NaTlBa2Te4 [I-42m] by r2SCAN → computed band gap 1.03 eV
alpha-NaOH [Cmcm] by HSE06 → computed band gap 4.92 eV
ScGa2Se3Br2 [P-3m1, No. 164] by the learned potential PET-MAD, at its own relaxed structure and not DFT's → volume in a learned potential, at its own relaxed structure 27.48 Å³ per atom, formation energy in a learned potential, at its own relaxed structures -1.204 eV per atom, energy above rivals in a learned potential, at its own relaxed structures 55 meV per atom
LiTcGa2 [I4/mmm] by PBEsol → phonon-limited resistivity at 300 K along the best direction 19.06 μΩ cm, ratio of the highest to the lowest resistivity by direction 1.86, phonon-limited resistivity at 77 K by Ziman's formula 3.60 μΩ cm, rise of the phonon-limited resistivity with temperature at 300 K 0.37 % per K, Drude lifetime of the electrons at 300 K 42.9 fs, plasma energy in PBEsol 2.03 eV
BaMgIn3 [I-4m2, No. 119] by PBEsol → net moment 0.00 μB per atom
KAsBr6 [R-3] by HSE06 → computed least direct gap 1.08 eV
CaMg2Ag4 [I4/mmm, No. 139] by r2SCAN → net moment 0.00 μB per atom
LaBiNb2O8 [C2, No. 5] by r2SCAN → energy of formation -2.85 eV per atom
TaVO5 [P4/n, No. 85] by r2SCAN → net moment 0.00 μB per atom
Na2BiInS4 [P2/c, No. 13] by r2SCAN (remark: without LO-TO splitting) → top optical phonon 290 cm⁻¹
CdZnGe2O6 [P21/c, No. 14] by r2SCAN → energy of formation -1.69 eV per atom
sodium trifluorostannate [P63mc, No. 186] by r2SCAN → largest coupling of a longitudinal thickness vibration 15.2 %, largest longitudinal piezoelectric strain coefficient 16.0 pC/N, largest longitudinal piezoelectric stress coefficient 0.50 C/m², largest transverse coefficient e31,f of a clamped film 0.17 C/m², largest longitudinal piezoelectric voltage coefficient 326.1 mV m/N, largest harvesting figure e31,f²/ε 0.7 GPa